First-principles data

a lone Ta ad-atom directly on InP(110), with no layer in between was studied in HSE06//r²SCAN+rVV10 (remark: the same calculation in r2SCAN+rVV10 missed its lab check on barriers; the adatom is metastable, as it's lower once it enters or rearranges the surface; it may sink or react before it hops; it lies within the top layers, so is no ordinary adatom), where its adatom migration barrier for hopping in the most favorable direction equals 1.665 eV.
oxygen vacancy (V_O) close to the interface between amorphous Al$_2$O$_3$ and amorphous SiO$_2$ (6.1 Å into the amorphous SiO2 from interface 1, total charge 0, reaction: among the atoms of Si-Si + HF, a step that breaks F-H and forms Si-H and Si-F) was studied in r²SCAN+rVV10 (remark: one path at one site in one model; a more direct path may be much lower; may include a change elsewhere in the stack; not checked against measurements), where its back-reaction barrier, E$_b$,rev equals 4.22 eV.
a short-circuited Cu(111)/wurtzite Zn$_{0.67}$Mg$_{0.33}$O(0001)/Cu(111) capacitor (8 cation planes, ordered, zigzag minority-cation chains, fcc Cu matched to film, abrupt, single domain, P-head interface) was studied in r²SCAN+rVV10 (remark: not checked against measurements), where its areal density of contacts between zinc in the film and copper in the electrode equals 19.6 per nm², its minimum distance between Zn in the film and Cu in the electrode equals 2.49 Å, its ⟨d⟩ of Zn(film)–Cu(electrode) contacts equals 2.68 Å, its areal density of contacts between magnesium in the film and copper in the electrode equals 12.2 per nm², its minimum distance between Mg in the film and Cu in the electrode equals 2.70 Å and its ⟨d⟩ of Mg(film)–Cu(electrode) contacts equals 2.96 Å.
HF attack on an InF$_2$(H$_2$O)-NHIn(OH)$_2$(H$_2$O) cluster representing InN with In–N bond rupture in aqueous medium (explicit solvation by 3 further H2O, 1 mol dm⁻³ etchant, mechanism in which the metal first coordinates the new ligand) was studied in ωB97M-V/C-PCM//B3LYP-D4 (remark: this method missed its lab check; the metal has fewer neighbors than in many solids, so may react far more easily than its film; the metal may hold too few waters; ωB97M-V's barriers on metals are below measured ones; forms with a further bridge, which can be much lower, were left out), where its largest free energy barrier at 25 °C measured from the reactants or any preceding minimum equals 80.0 kJ mol⁻¹ and its common logarithm of the transition-state theory (TST) rate per bond per second in 1 molar etchant at 25 °C equals -1.2.
Within rev-vdW-DF2, atomic N on the Si-terminated C49-TiSi2(021) surface (axes a < c < b, 1.2 N atoms/nm², most stable site) (remark: the real surface would probably be partly covered by its own adatoms) is found to have a signed vertical distance of N above the clean slab's top atoms of 0.22 Å, a nearest-neighbor N–Si distance of 1.76 Å, a nearest-neighbor N–Ti distance of 2.11 Å and a q$_{Bader}$(N) of -2.02 e.
Within DFT (r2SCAN), the Zr$_\text{Al}$–La$_\text{Al}$ center in α-aluminum(III) oxide (space group R$\bar{3}$c, No. 167) (q = +1) is found to have an average net Bader charge of 3 oxygen atoms at a distance of 1.6 Å from the defect centre of -1.53 e, an average net Bader charge of 3 oxygen atoms at a distance of 2.8 Å from the defect centre of -1.57 e, an average net Bader charge of 2 aluminum atoms at a distance of 3.1 Å from the defect centre of 2.51 e, an average net Bader charge of 3 oxygen atoms at a distance of 3.1 Å from the defect centre of -1.56 e, an average net Bader charge of 3 oxygen atoms at a distance of 4.2 Å from the defect centre of -1.66 e and an average net Bader charge of 2 oxygen atoms at a distance of 5.7 Å from the defect centre of -1.68 e.
An As atom (bonded to 1 As at 2.48 Å, 2 Ga at 2.49 to 2.52 Å and 1 Al at 2.77 Å; 0.0 Å from the defect's centre; 1.0 Å into the GaAs from the interface) at an As dangling bond (backed by two Ga and one Al) (charge +1; 1.0 Å into the GaAs from the interface) in a stack of Al$_2$O$_3$/As-terminated GaAs(001) was studied in r²SCAN ΔSCF on HSE06 geometries (remark: atoms' shifts narrowly missed their lab check; one small model of the interface), where its ΔE$_B$(As 3d) with respect to the mean E$_B$ inside the GaAs without the defect equals 0.41 eV.
An O atom (bonded to 3 Ga; 4.00 Å from the defect) at interstitial H (charge +1; as a hydroxyl; nearest metals Zn at 2.3 Å, Zn at 2.4 Å, Zn at 2.4 Å, Zn at 2.6 Å and Ga at 3.6 Å) in a-GaZnO (Ga:Zn = 1:1) was studied in DFT (r2SCAN) (remark: not checked against measurements; a learned potential made the glass; without the cell's charged background, about 0.2 eV higher per unit of positive charge; with the core hole its sign may differ), where its initial-state oxygen 1s core-electron binding energy minus its mean value in the film without defects equals 0.07 eV and its ΔE$_B$(O 1s, initial state) with respect to the same site in the defect-free cell equals -0.03 eV.
An O atom (in O2; bonded to O, and to Si of the surface) of reacted O3 (split into O (on N) and O2 (on Si)) on amorphous Si3N4 with 4.3 F and 4.3 NH per nm² (coverage 0.86 per nm²) was studied in PBEsol ΔSCF on r²SCAN+rVV10 geometries (remark: its lab check passed, but had no case like this; one small patch, and a learned potential made the glass; the surface is metastable, as it has a lower form; other products may be lower), where its E$_B$(O 1s) (adsorbate-free surface E$_{vac}$ = 0, calibrated to one experimental line) equals 538.11 eV.
Within DD-PBE0 on HSE06 geometries, Sc on Hf's site next to interstitial Cu in monoclinic HfO2 (space group P21/c) (charge +1, spin 1/2, about C1 symmetry, nucleus: Sc with 7 O at 2.05 to 2.33 Å and 1 Cu at 2.51 Å, part of the defect, 2.51 Å from the atom with the most spin) is found to have a N↑ − N↓ in the atom's Voronoi cell of -0.005 electrons.
Within RPBE//rev-vdW-DF2, CH3CC adsorbed on Al/Cu-terminated θ-CuAl2(101) (remark: the same calculation in rev-vdW-DF2 missed its lab check) is found to have a formation energy relative to CH$_4$(g) and H$_2$(g) of 4.87 eV.
the reaction HCHO* → HCO* + H* on Mo(110) precovered with 1.1 PhMe per nm² (1.75 nm² cell) was studied in harmonic transition-state theory on RPBE//rev-vdW-DF2, where its decadic logarithm of the forward rate coefficient in s⁻¹ at 200 °C equals 9.8, its decadic logarithm of the forward rate coefficient in s⁻¹ at 300 °C equals 10.5, its decadic logarithm of the forward rate coefficient in s⁻¹ at 400 °C equals 10.9 and its log10 of the reverse rate constant in s⁻¹ at 300 °C, per site at unit coverages equals 5.8.